PET-OMAD-S (machine-learned potential) gives the (110) BaAgAsTe₃ surface in #11 (11.6-Å-thick slab) a surface energy γ of 0.3 J m⁻².
r²SCAN gives Ca₂SiS₄ in #70 a lattice parameter along the a axis of 7.458 angstrom, a lattice parameter b of 12.04 angstrom and a cell length c of 15.10 angstrom.
SevenNet-0 (machine-learned potential) gives the (110) ScRuNiZn surface in #216 (4.3-Å-thick slab) a surface energy γ of 1.3 J m⁻².
HISS predicts that the (112̄0) La₂CoSi surface in #160 (8.1-Å-thick slab) (remark: doubtful: it includes the strain energy of another functional's geometry) has a surface energy γ of 0.9 J m⁻².
optB88-vdW predicts that the (010) ordered W₀.₆Mo₀.₄ surface in #69 (4.5-Å-thick slab) (remark: doubtful: it includes the strain energy of another functional's geometry) has a surface energy γ of 3.1 J m⁻².
r2SCAN+rVV10 gives the (112̄0) PdNiF₆ surface in #148 (7.4-Å-thick slab) a magnetic moment of 0.2 Bohr magnetons per atom.
mBEEF gives neutral Zn on the Ag site (14-fold site) in RhAg₃Zn₄ in #123 (calculated in a cell of 32 atoms) a mean density of states in a window of roughly ±0.4 eV centred on EF of 0.249 states/eV per atom.
LDA predicts that the (110) La₂Se₃ surface in #11 (11.3-Å-thick slab) has an EA of 4.5 eV.